| Crystal | System | Functional | Remark | Result |
|---|---|---|---|---|
| a Si vacancy near the interface of SiO2 on the polar faces of 4H-SiC (model 3) | 0.6 Å into the 4H-SiC from interface 1, the Si face, (0001), of 4H-SiC against SiO2, at a site bonded to 3 C + 1 O, Fermi level at the VBM of 4H-SiC, against Si | HSE | one site in one model; the defect moves or rebonds away from this site; includes a wider rearrangement of the stack; not checked against measurements | formation energy (q = 0) 7.15 eV |
| CH3CHC adsorbed on Rh(100) | - | rev-vdW-DF2 | this method missed its lab check | ΔE_form (ref. CH4(g) and H2(g)) 1.84 eV |